Calculated properties

Task: estimate the r²SCAN ΔSCF on HSE06 geometries result for an O atom (bonded to 1 C at 1.48 Å and 1 Si at 1.69 Å with an angle of 120°; 5.1 Å from the defect's centre; 0.6 Å into the amorphous SiO2 from the interface at the C face (000-1) of 4H-SiC) at an O vacancy (charge 0; 1.7 Å into the amorphous SiO2 from the interface at the C face (000-1) of 4H-SiC) in a stack of SiO2 on polar 4H-SiC surfaces (remark: atoms' shifts narrowly missed their lab check; one small model of the interface).
Answer: core-level O 1s binding-energy shift (relative to the same atom without the defect) -0.01 eV

Q: What does r²SCAN-D4//ωB97X-D3(BJ) give for H⁻ production by DEA to gas-phase AlH3(C2H4) with AlH2(C2H4) as the neutral fragment (remark: not checked against measurements)?
A: The thermochemical threshold energy at 0 K is 1.93 eV.

Q: What does r²SCAN ΔSCF on r²SCAN+rVV10 geometries give for an S atom (in CH3O3S; bonded to 3 O and C) of reacted MeSO3H (split into CH3O3S (on Hf) and H (on O)) on amorphous HfO2 with 6.7 OH per nm² (coverage 0.84 per nm²) (remark: its lab check passed, but had no case like this; one small patch, and a learned potential made the glass; other products may be lower)?
A: The core-level S 2p3/2 binding energy (from the vacuum level of the adsorbate-free surface, calibrated to one measured line) is 172.77 eV.

Task: estimate the r2SCAN result for a nearest-neighbor Al_Mg–H_i pair in Mg1 O1 [Fm-3m] (in its lowest form at each charge) (remark: the pair may not be bound; not checked against measurements).
Answer: lowest principal value of the elastic dipole (positive if it expands the crystal) (charge +2, Fermi level at the valence band top) -0.9 eV, middle principal value of the elastic dipole (positive if it expands the crystal) (charge +2, Fermi level at the valence band top) 5.4 eV and highest principal value of the elastic dipole (positive if it expands the crystal) (charge +2, Fermi level at the valence band top) 5.4 eV

Q: What does r2SCAN give for interstitial H near the HfO2/Si(001) interface (0.9 Å into the Si from interface 1, the upper (001) face of Si against HfO2, bonded to 1 O at charge +1, bonded to 1 Si at charge -1) (remark: one site in one model; its depth differs with its charge; the same calculation in HSE06 missed its lab check)?
A: The transition level above valence band of Si (+1/-1) is 0.39 eV.

Q: What does r2SCAN give for a freestanding 0.51-nm-thick (110)-oriented thin film of Cu [Fm-3m] (4 atomic layers)?
A: The relaxed interlayer spacing (layers 1 and 2 from the top) is 1.112 Å, the relaxed interlayer spacing (layers 2 and 3 from the top) is 1.376 Å and the relaxed interlayer spacing (layers 3 and 4 from the top) is 1.112 Å.

Task: estimate the optB88-vdW//rev-vdW-DF2 result for Al(CH3CH(CH2)CH3)2Cl adsorbed on a (100)-oriented, aluminum-terminated RuAl substrate (remark: the same calculation in rev-vdW-DF2 missed its lab check on binding energies).
Answer: harmonic free energy of adsorption at 10 Pa (200 °C) -0.65 eV, harmonic free energy of adsorption at 10 Pa (300 °C) -0.34 eV and harmonic free energy of adsorption at 10 Pa (400 °C) -0.04 eV

Task: estimate the a mean-field microkinetic model on r²SCAN+rVV10//rev-vdW-DF2 (worse than guessing on published processes) result for Ir deposition on an Ir(211) substrate by thermal ALD with sequential exposures to Ir(C5H7O2)(CO)2 and HCOOH (doses: 10 Pa for 2 s then 100 Pa for 10 s, with 5 s purges, acac: acetylacetonate) (remark: this model missed its lab check; every site acts as a step edge in the model; the precursor already loosens a ligand as it lands; the model has no sink for the precursor's carbon, so any that stays limits growth; self-limited growth, with solid C favoured).
Answer: net Ir growth per cycle (300 °C) 0.69 atoms/nm²

Q: What does HSE06 on r²SCAN geometries give for an In atom (bonded to 6 O; 3.81 Å from the defect) at an O vacancy holding two H (charge 0; as two H on metals; the missing O was bonded to 1 In, 1 Ga and 2 Zn; nearest metals Ga at 1.9 Å, Zn at 2.2 Å, In at 2.4 Å, Zn at 2.5 Å and Ga at 3.5 Å) in amorphous InGaZnO4 quenched at 3 K/ps (remark: such values missed their lab check, which had only other elements; a learned potential made the glass)?
A: The quadrupole coupling C_Q of ¹¹⁵In is -152 MHz.

Q: What does ωB97M-V//r²SCAN+rVV10 give for bis(acetylacetonato)dioxomolybdenum adsorbed on hydroxylated monoclinic ZrO2(-111) with 4.5 bridging OH nm⁻² (1.33 nm² cell) (remark: not checked against measurements; includes a rearrangement of the surface)?
A: The molecular adsorption energy (negative if bound) is -2.06 eV.

Task: estimate the LAK result for L21 Ni2TaGa (r2SCAN structure) (remark: the lattice has imaginary phonons at 295 K in one or more functionals).
Answer: ballistic conductance per area (across the (001) plane) 0.574 ×10¹⁵ S/m², ballistic conductance per area (across the (110) plane) 0.597 ×10¹⁵ S/m² and ballistic conductance per area (across the (111) plane) 0.624 ×10¹⁵ S/m²

Q: What does CCSD(T)//ωB97X-D3(BJ) give for the gas-phase dissociation TMDSO → CH3SiHOSiH(CH3)2 + CH3 (parent molecule: 1,1,3,3-tetramethyldisiloxane) (remark: not checked against measurements)?
A: The bond dissociation energy at 0 K is 3.97 eV.

Task: estimate the r2SCAN result for an O atom (bonded to 2 In and 2 Zn; 3.97 Å from the defect) at an O vacancy (charge 0; the missing O was bonded to 2 In, 1 Ga and 1 Zn; nearest metals In at 1.9 Å, In at 2.2 Å, Ga at 2.4 Å, Zn at 3.0 Å and Zn at 3.4 Å) in amorphous InGaZnO_x (In/Ga/Zn molar ratio 2/1/3) (remark: such values missed their lab check; a learned potential made the glass; includes a lasting rearrangement of the glass).
Answer: quadrupole coupling C_Q of ¹⁷O 3.60 MHz and field-gradient asymmetry η 0.51

Q: What does HSE06 give for a nearest-neighbor S_Si–N_i pair in diamond cubic Si (net spin 0 μB at charge +1 and 1 μB at charge 0) (remark: depends on the cell's size)?
A: The transition level above valence band (+1/0) is 1.11 eV and the transition level below conduction band (+1/0) is 0.03 eV.

Q: What does PBEsol give for a 3-atom Au cluster on TiN(111) capped by 1 ML NH occupying the N sites of the following layer (unreacted with the surface) (remark: the same calculation in r2SCAN+rVV10 missed its lab check; an idealized termination)?
A: The energy of the heaped or upright form less the flat-lying form is 0.56 eV.

Task: estimate the PBEsol result for rutile TiO2 with 1 Ti replaced by Sn in a supercell of 8 formula units (stress-free, space group C2/m, the ideal rutile cell's axes a ≤ b) (remark: not checked against measurements).
Answer: lattice constant a 4.623 Å, lattice constant b 4.623 Å, lattice constant c 2.974 Å, volume per formula unit 31.77 Å³ and largest deviation of a cell angle from 90° 0.3 degrees

Task: estimate the r²SCAN-D4/SMD//B3LYP-D4 result for the cleavage of the Ti–O bond by H2SO4 in water for the Ti(OH)3-OTi(OH)3 cluster model of TiO2 (3 further explicit waters, etchant at 1 mol/L, its parts already together, a path on which the metal first binds the new group) (remark: this method missed its lab check; in ωB97M-V/SMD it lies below a neighboring minimum, so is no barrier from that side; includes the metal's uptake of water; the metal may hold too few waters; forms with a further bridge, which can be much lower, were left out).
Answer: Gibbs energy of the second transition state relative to the separated reactants (Ti-O breaks, 25 °C) -6.0 kJ/mol

Q: What does HSE06 on r²SCAN geometries give for a Zn atom (bonded to 4 O at 1.93 to 2.02 Å) in amorphous In-Ga-Zn oxide (In:Ga:Zn = 1:1:4) (defect-free, quenched sample 1) (remark: such values missed their lab check; a learned potential made the glass)?
A: The quadrupole coupling C_Q of ⁶⁷Zn is 21.8 MHz.

Task: estimate the r²SCAN+rVV10//rev-vdW-DF2 result for the decomposition of chemisorbed or physisorbed CH3N(CH2)CH3 to surface-bound CH3N(CH)CH3 and H on Al/Ni-terminated NiAl(110) (remark: not checked against measurements).
Answer: reaction energy (each species adsorbed separately) 0.13 eV

Q: What does r²SCAN-D4//ωB97X-D3(BJ) give for the gas-phase silylation Nb((CH3)3CN)(N(CH3)2)3 + Si2H6 → Nb((CH3)3CN)(N(CH3)2)2(SiH3) + SiH3N(CH3)2 (remark: not checked against measurements)?
A: The reaction enthalpy at 298 K is 29.7 kJ/mol.

Q: What does r²SCAN+rVV10 give for the band of the up-and-down vibration of H bonded to three Ru (one mode per cell) at the reacting site after the step aniline → NHPh* + H* (aniline dissociates at a bond to H) on clean Ru(0001) surface (1.0 nm² cell) (remark: such values missed their lab check in r2SCAN+rVV10; the product may have lower forms)?
A: The harmonic wavenumber is 1141 cm-1 and the harmonic wavenumber with D in place of H is 807 cm-1.

Task: estimate the r2SCAN result for a Zn atom (bonded to 4 O; 3.68 Å from the defect) at an O vacancy (charge +2; the missing O was bonded to 4 In; nearest metals In at 1.8 Å, In at 2.2 Å, In at 2.2 Å, In at 2.8 Å and In at 3.6 Å) in amorphous InGaZnO_x (In/Ga/Zn molar ratio 5/1/6) (remark: not checked against measurements; a learned potential made the glass; includes a lasting rearrangement of the glass; without the cell's charged background, about 0.2 eV higher per unit of positive charge; with the core hole its sign may differ).
Answer: initial-state Zn 1s binding-energy shift (relative to its element's mean in the defect-free film) 0.25 eV and initial-state Zn 1s binding-energy shift (relative to the same atom without the defect) 0.11 eV

Task: estimate the PBEsol + Landauer transport result for the Σ53 (720)[001] symmetric tilt grain boundary in fcc Al (remark: the same calculation in r2SCAN missed its lab check).
Answer: specific resistance 0.295 fΩ m², mean electron reflection probability 31.0 % and Landauer conductance per area 1.049 ×10¹⁵ S/m²

Task: estimate the ωB97M-V/SMD//B3LYP-D4 with no outer waters result for [Au(OH)(H2O)3]²⁺ in aqueous solution (square planar, singlet).
Answer: intrinsic atomic orbital charge on Au 1.56 e, mean intrinsic atomic orbital charge per water ligand 0.28 e, intrinsic atomic orbital charge on the hydroxide ligand -0.39 e and intrinsic atomic orbital charge on the most positive H 0.476 e

Q: What does PBE0-D3(BJ) give for the gas-phase reaction BMe2(iBu) → BMe2 + iBu (remark: not checked against measurements)?
A: The bond dissociation enthalpy at 298 K is 405.8 kJ/mol and the reaction entropy at 298 K and 1 bar is 196 J/(mol K).

Task: estimate the HSE06 on r²SCAN geometries result for an O atom (bonded to 5 Zn; 3.12 Å from the defect) at interstitial H (charge +1; as a hydroxyl; nearest metals Zn at 2.4 Å, Zn at 2.5 Å, Zn at 2.5 Å, Zn at 2.6 Å and Zn at 2.6 Å) in amorphous oxide of Ga and Zn in the atomic ratio 1:5 (remark: such values missed their lab check; a learned potential made the glass).
Answer: quadrupole coupling C_Q of ¹⁷O -2.12 MHz

Q: What does r2SCAN give for near-interface Al_Ga with added H in a-SiO2/a-InGaZnO4 (model 2) (4.1 Å into the amorphous InGaZnO4 from interface 1) (remark: one site in one model; not checked against measurements)?
A: The binding energy (positive if bound) relative to a free H atom (Fermi level at the VBM of amorphous InGaZnO4) is 4.55 eV, the binding energy (positive if bound) relative to a free H atom (Fermi level at mid-gap of amorphous InGaZnO4) is 3.80 eV and the binding energy (positive if bound) relative to a free H atom (Fermi level at the CBM of amorphous InGaZnO4) is 3.04 eV.

Q: What does r²SCAN + a wind-force scattering model give for the vacancy-mediated Al self-diffusion jump in Al5 Mo1 [R-3c] (2.76 Å jump with fractional vector 0.32, 0.33, -0.09, from the 12c Al site to the 18e Al site) (remark: this method missed its lab check; the calculated sign isn't robust; its sign is often wrong in transition metals)?
A: The electron-wind coefficient K, the wind's effective charge times the resistivity (negative if pushed along the electron flow) (current along the jump) is -5 μΩ cm, the electron-wind coefficient K, the wind's effective charge times the resistivity (negative if pushed along the electron flow) (current along c) is -1 μΩ cm and the electron-wind coefficient K, the wind's effective charge times the resistivity (negative if pushed along the electron flow) (current across c) is -13 μΩ cm.

Task: estimate the r2SCAN result for a nearest-neighbor As_Ga–Be_Ga pair in zinc-blende GaAs [F-43m] (charge -1, Cs symmetry).
Answer: mean distance from Be to 4 As neighbours (for the defect's Be, 64-site cell, one k-point) 2.299 Å and net spin moment 0 μB

Q: What does r²SCAN on r²SCAN+rVV10 geometries give for an O atom (in OH; bonded to H, and to Si of the surface) of reacted H2O2 (split into O (on Si), OH (on Si) and H2O (with OH from the slab, with no bond to the surface)) on Si0.5Ge0.5(100), with OH on each dimer's Si and H on its Ge, on alternate sides of the row (coverage 0.82 per nm²) (remark: one random arrangement of the alloy; other products may be lower)?
A: The Bader charge of O (ground state) is -1.46 e, the Bader charge of O (with the core hole, counting its charge) is -0.87 e and the adsorbate's gain of Bader electrons with the core hole (which overstates the charge transfer) is 0.24.

Q: What does detailed balance with unit sticking on rev-vdW-DF2 give for TaI4 adsorbed on the Al-terminated Al3Ta(110) surface (remark: this method missed its lab check on binding energies)?
A: The log10 of the desorption rate constant in s⁻¹ (200 °C) is -19.4, the log10 of the desorption rate constant in s⁻¹ (300 °C) is -12.9 and the log10 of the desorption rate constant in s⁻¹ (400 °C) is -8.4.

Q: What does detailed balance with unit sticking on RPBE//rev-vdW-DF2 give for CpH* on CoAl(110) (Al/Co termination) (remark: the same calculation in rev-vdW-DF2 missed its lab check on binding energies)?
A: The log10 of the desorption rate constant in s⁻¹ (200 °C) is 11.3, the log10 of the desorption rate constant in s⁻¹ (300 °C) is 12.5 and the log10 of the desorption rate constant in s⁻¹ (400 °C) is 13.3.